Calculated properties

Task: estimate the r²SCAN result for an O atom (bonded to 1 In, 1 Ga and 1 Zn; 3.04 Å from the defect) at an O vacancy (charge +2; the missing O was bonded to 2 In and 1 Ga; nearest metals In at 2.3 Å, In at 2.5 Å, Ga at 3.0 Å, In at 3.2 Å and Ga at 3.4 Å) in glassy InGaZnO$_4$ (remark: such values missed their lab check; a learned potential made the glass).
Answer: ¹⁷O QCC (C_Q) 5.03 MHz and η$_Q$ 0.64

Q: What does r2SCAN-D4//PBE0-D3(BJ) give for the gas-phase reaction Al(CH2Ph)Cl2 → AlCl2 + CH2Ph (remark: not checked against measurements)?
A: The BDE_298 is 263.5 kJ/mol.

Q: What does CCSD(T)//ωB97X-D3(BJ) give for the electron-attachment-induced fragmentation of vapor-phase Si(O)H into SiO⁻ and neutral H (remark: not checked against measurements)?
A: The thermodynamic threshold (T = 0 K) is 0.80 eV.

Q: What does optB88-vdW//rev-vdW-DF2 give for the reaction SiHOC(CH3)(CHC(CH3)(O))* → acac* + SiH* on Ni/Si-terminated NiSi(111) (acac: acetylacetonate) (remark: not checked against measurements)?
A: The reaction energy at infinite separation of the adsorbed species is -0.51 eV.

Q: What does collision-limit rate theory on ωB97M-V//ωB97X-D3(BJ) give for the gas-phase ligand-exchange reaction CuI + Si$_2$H$_6$ → CuH + SiH$_3$SiH$_2$I (remark: not checked against measurements; no saddle was found, and the real rate may be far lower)?
A: The upper bound on log10(k$_∞$/cm³ molecule⁻¹ s⁻¹) at 100 °C is -21.0, the upper bound on log10(k$_∞$/cm³ molecule⁻¹ s⁻¹) at 200 °C is -18.5, the upper bound on log10(k$_∞$/cm³ molecule⁻¹ s⁻¹) at 300 °C is -16.8 and the upper bound on log10(k$_∞$/cm³ molecule⁻¹ s⁻¹) at 400 °C is -15.7.

Q: What does r2SCAN+rVV10 give for a shorted capacitor of polar (Pca21) HfO2 (111) between Si-ended CoSi2(111) electrodes (6 cation planes thick, fluorite-type CoSi2 strained to fit the film, abrupt single-domain model, polarization counted from cubic fluorite, at the interface that the polarization points away from) (remark: not checked against measurements; the electrode is strained by up to 5.3%)?
A: The density of atomic contacts across the interface between film-side Hf and electrode-side Co is 4.5 per nm², the shortest Hf(film)–Co(electrode) distance is 3.14 Å and the mean contact distance d(Hf_film–Co_electrode) is 3.24 Å.

Task: estimate the PBE0-D3(BJ) on r2SCAN+rVV10 geometries result for one CH4 molecule in a-SiBCN containing 8 at.% H (Si$_{28}$B$_{24}$N$_{54}$C$_8$H$_{10}$ cell) (remark: not checked against measurements; the glass is a bond-switching model; for the intact gas, which may also react with the glass).
Answer: activation energy for permeation, from the gas phase to the top of the easiest path through the glass (median of 5 cells) 1.77 eV

Q: What does PBEsol + Landauer transport give for Zn at the symmetric (11$\bar{2}$2)[1$\bar{1}$00] tilt GB in Ru (hcp) (Ru-site substitution, solute areal density 4.23 nm⁻²) (remark: the same calculation in r2SCAN missed its lab check on pure metals' clean boundaries; may not be converged)?
A: The impurity-induced excess boundary resistance (resistance × area) is 0.235 fΩ m², the area-specific resistance is 0.628 fΩ m², the mean electron reflectance is 51.2 % and the area-normalized Landauer conductance is 0.8150 ×10¹⁵ S/m².

Task: estimate the RPBE//rev-vdW-DF2 result for the reaction CH3CH2CH2CH3* → CH3CH2CH2CH2* + H* on Si-terminated tetragonal WSi2(112) (remark: not checked against measurements).
Answer: reaction energy at infinite separation of the adsorbed species -0.68 eV

Task: estimate the r2SCAN on HSE06 geometries result for an aluminum-site vacancy (V$_\text{Al}$) in wurtzite AlN (space group P6$_3$mc, no. 186) (charge -1, spin 1, about Cs symmetry, nucleus: N with 4 Al at 1.89 to 1.93 Å, 2.88 Å from the atom with the most spin, mean of 3 alike) (remark: in a test radical the isotropic part was over 25% off the all-electron value).
Answer: a$_{iso}$(¹⁴N) 2.28 MHz and axial part b of the ¹⁴N hyperfine interaction (A∥ = a$_{iso}$ + 2b) 1.08 MHz

Q: What does GGA-PBEsol give for the ferroelectric orthorhombic phase of HfO$_2$ with 12.5% Ce on cation sites, the dopants in a cluster of adjacent sites (no applied stress or strain, modeled with a Hf$_{28}$Ce$_4$O$_{64}$ cell) (remark: not checked against measurements)?
A: The calculated band gap E$_g$ (counting any defect levels) is 2.04 eV.

Q: What does RPBE//rev-vdW-DF2 give for the SiCl$_2$F$_2$* → SiCl$_2$F* + F* step on the Si-terminated IrSi(011) slab (axes b < a < c) (remark: further bonds break past the saddle; the reactant is unbound in this method, so this means little)?
A: The E$_a$ from the adsorbed reactant is 1.06 eV.

Task: estimate the r2SCAN on r2SCAN+rVV10 geometries result for a surface Mo atom (bonded to 10 Mo, and to 2 C of the adsorbate; level with the adsorbate-free surface's top heavy atom; one of 2 alike) beside the adsorbed product of the step W(CO)5* → W(CO)4* + CO* (earlier: W(CO)6 dissociates at its bond to CO) on uncovered (110) face of molybdenum (at a coverage of 0.89/nm²) (remark: the product may have lower forms).
Answer: ground-state q$_{Bader}$(Mo) 0.39 e, q$_{Bader}$(Mo) with the core hole (hole charge included) -0.10 e and initial-state Mo 3d5/2 CLS range over like atoms (max − min) 0.30 eV

Q: What does PBE0-D3(BJ)/SMD//B3LYP-D4 with no outer waters give for the aqueous conversion of [Sn(NH3)2(OH)(H2O)]⁺ (distorted seesaw, singlet) to [Sn(NH3)2(OH)]⁺ (trigonal pyramidal, singlet) (H₂O(l) used to balance the equation) (remark: not checked against measurements)?
A: The change in standard Gibbs free energy at 25 °C is -8.6 kJ/mol.

Task: estimate the rev-vdW-DF2 result for an ordered monolayer of the carboxylic acid C11H5F17O2 (R-COOH → RCOO* + ½ H2, R = 1H,1H,2H,2H-perfluorodecyl) on clean Cu(111) single-crystal surface (3.64 molecules/nm², 2 per cell) (remark: this kind of calculation missed its lab check; such changes were mostly too negative).
Answer: ΔΦ 1.13 eV

Q: What does HSEsol give for a boron-for-silicon substitution neighboring a phosphorus-for-silicon substitution (B$_\text{Si}$–P$_\text{Si}$) in α-quartz SiO$_2$ (space group P3$_2$21, no. 154) (most stable geometry for each charge state) (remark: not checked against measurements)?
A: The minimum principal component of the elastic dipole tensor for q = 0 (positive = expansive) is -6.2 eV, the P$_2$ (q = 0), elastic dipole tensor eigenvalue with P$_1$ ≤ P$_2$ ≤ P$_3$ (positive for expansion) is -4.0 eV and the maximum eigenvalue of the elastic dipole tensor P$_{ij}$ for q = 0 (positive = expansive) is 0.7 eV.